{"compound": "LaVP2", "space_group": "C2/c, monoclinic", "method": "r2SCAN+rVV10", "energy of formation [eV per atom]": -1.31}
{"compound": "ZnTiN2", "space_group": "P-4m2, tetragonal", "method": "r2SCAN", "bulk modulus [GPa]": 176}
{"compound": "AlVO3", "space_group": "R-3, rhombohedral", "method": "r2SCAN+U", "bulk modulus [GPa]": 239}
{"compound": "KIn4As3", "space_group": "P-3m1", "method": "r2SCAN+rVV10", "energy of formation [eV per atom]": -0.33}
{"compound": "GdBrCl", "space_group": "Pm, monoclinic", "method": "HSE06", "calculated band gap [eV]": 1.27}
{"compound": "LiBe4BN4(021)", "space_group": "Pmmn, orthorhombic", "method": "r2SCAN", "ionization potential [eV]": 4.17}
{"compound": "LiMn2Pd3", "space_group": "P4/mmm, tetragonal", "method": "r2SCAN", "energy of formation [eV per atom]": -0.49}
{"compound": "LiNiMnRuO6", "space_group": "R3", "method": "r2SCAN+U", "energy of formation [eV per atom]": -1.60}